First-principles data

Calculations on wurtzite GaN co-doped with Zn (12.5% of cation sites) and Ti (12.5% of cation sites) (stress-free, one quasi-random Ga36Zn6Ti6N48 cell, lowest unconstrained path found for polarization reversal in 48 formula units) with DFT-PBEsol (remark: not checked against measurements) yield a ferroelectric switching barrier of 91.1 meV per formula unit. With r2SCAN+rVV10, we obtain for wurtzite GaN with Zn on 16.7% of the cation sites and Hf on 16.7% of the cation sites (stress-free, one quasi-random Ga32Zn8Hf8N48 cell, uniform polarization reversal through the layered hexagonal structure) (remark: not checked against measurements) a ferroelectric switching barrier of 281.8 meV per formula unit, an energy difference between the reversed and initial states at fixed dopant positions of -3.9 meV per formula unit and a half of the polarisation reversal 2P_s along the c-axis of 123.2 μC/cm². With DFT (LDA), we obtain for polar orthorhombic (Pca21) Hf0.5Zr0.5O2 with Gd on 6.25% of the cation sites and compensating vacancies on 1.56% of the O sites ((111) film at +2% biaxial strain, one quasi-random Hf15Zr15Gd2O63 cell, uniform polarization reversal with oxygen crossing the cation planes, through Pbcm) (remark: not checked against measurements) a ferroelectric switching barrier of 157.2 meV per formula unit, an energy difference between the reversed and initial states at fixed dopant positions of -3.1 meV per formula unit and a half of the polarisation reversal 2P_s along the c-axis of 69.4 μC/cm². Calculations on wurtzite AlN with Sc on 16.7% of the cation sites, with the dopants filling adjacent basal planes in turn (stress-free, Al40Sc8N48 cell, uniform polarization reversal through the layered hexagonal structure) with HSE06 on r2SCAN+rVV10 geometries (remark: not checked against measurements) yield a ferroelectric switching barrier of 155.9 meV per formula unit. Calculations on W-doped polar orthorhombic (Pca2_1) Hf0.5Zr0.5O2 with W on 6.25% of the cation sites and compensating vacancies on 3.12% of the cation sites (stress-free, one quasi-random Zr15Hf14W2O64 cell, uniform polarization reversal through the tetragonal structure) with HSE06 on r2SCAN+rVV10 geometries (remark: not checked against measurements; the tetragonal structure is distorted) yield a ferroelectric switching barrier of 43.2 meV per formula unit. With HSE06 on r2SCAN+rVV10 geometries, we obtain for ZrO2:(Lu,Ta) in the polar Pca2₁ phase, on 12.5% and 12.5% of cation sites respectively (stress-free, one quasi-random Zr24Lu4Ta4O64 cell, uniform polarization reversal with the polar and spacer layers swapping roles) (remark: not checked against measurements; may be too low, as this method's own top may lie elsewhere; another path to the same state is lower) a ferroelectric switching barrier of 29.2 meV per formula unit. Calculations on polar orthorhombic (space group No. 29) HfO2 co-substituted with Gd (6.25% of cation sites) and Ti (3.12% of cation sites) plus compensating O-site vacancies (1.56% of O sites) (stress-free, one quasi-random Hf29Gd2TiO63 cell, uniform polarization reversal through the tetragonal structure) with r2SCAN+rVV10 (remark: not checked against measurements; the tetragonal structure is distorted) yield a ferroelectric switching barrier of 47.2 meV per formula unit, an energy difference between the reversed and initial states at fixed dopant positions of 2.6 meV per formula unit and a half of the polarisation reversal 2P_s along the c-axis of 48.6 μC/cm². Calculations on wurtzite GaN alloyed with Y at 8.33% of the cation sites ((0001) film at +2% biaxial strain, one quasi-random Ga44Y4N48 cell, lowest unconstrained path found for polarization reversal in 48 formula units) with r2SCAN+rVV10 (remark: not checked against measurements) yield a ferroelectric switching barrier of 91.5 meV per formula unit. Calculations on barium-doped HfO2 in the polar Pca2_1 phase, Ba on 9.38% of cation sites with compensating V_O on 4.69% of O sites (stress-free, one quasi-random Hf29Ba3O61 cell, uniform polarization reversal through the tetragonal structure) with DFT-PBEsol (remark: not checked against measurements; a more distorted form of the stress-free polar phase is lower; the tetragonal structure is no minimum here, so the path may pass by others) yield a ferroelectric switching barrier of 55.3 meV per formula unit, an energy difference between the reversed and initial states at fixed dopant positions of 47.2 meV per formula unit and a half of the polarisation reversal 2P_s along the c-axis of 39.5 μC/cm². With r2SCAN+rVV10, we obtain for Hf0.5Zr0.5O2:(Ga,Ta) in the polar Pca2₁ phase, on 3.12% and 3.12% of cation sites respectively (stress-free, one quasi-random Hf15Zr15GaTaO64 cell, lowest unconstrained path found for polarization reversal in 32 formula units) (remark: not checked against measurements) a ferroelectric switching barrier of 40.4 meV per formula unit. Calculations on polar orthorhombic Hf0.5Zr0.5O2 with Ge substituting for 6.25% of the cations ((001) film at -1% biaxial strain, one quasi-random Hf15Zr15Ge2O64 cell, uniform polarization reversal with the polar and spacer layers swapping roles) with HSE06 on r2SCAN+rVV10 geometries (remark: not checked against measurements) yield a ferroelectric switching barrier of 33.9 meV per formula unit. With DFT (LDA), we obtain for polar orthorhombic (space group No. 29) Hf0.5Zr0.5O2 co-substituted with La (3.12% of cation sites) and Al (3.12% of cation sites) plus compensating O-site vacancies (1.56% of O sites) (stress-free, one quasi-random Hf15Zr15LaAlO63 cell, uniform polarization reversal with oxygen crossing the cation planes, through Pbcm) (remark: not checked against measurements) a ferroelectric switching barrier of 138.5 meV per formula unit, an energy difference between the reversed and initial states at fixed dopant positions of 3.8 meV per formula unit and a half of the polarisation reversal 2P_s along the c-axis of 67.5 μC/cm².